Computed values

DFT (PBEsol) predicts that SnGe₄Si [Imm2] (-2% biaxial strain in the (001) plane) has an a of 4.006 angstrom, a length of lattice vector b of 4.022 angstrom, a unit-cell edge length c of 17.62 angstrom, a crystal density of 5.117 g/cm^3, a mean NN distance of 2.459 angstrom and a smallest first-neighbour distance of silicon of 2.420 angstrom.
DFT (PBEsol) gives AuLi2AsTe4 [P-42m] (-0.8% biaxial strain in the (110) plane) an a of 6.177 angstrom, a unit-cell edge length c of 6.178 angstrom, a crystal density of 5.609 g/cm^3, a mean NN distance of 2.659 angstrom, a smallest first-neighbour distance of gold of 2.678 angstrom and a maximum first-shell bond length around gold of 2.687 angstrom.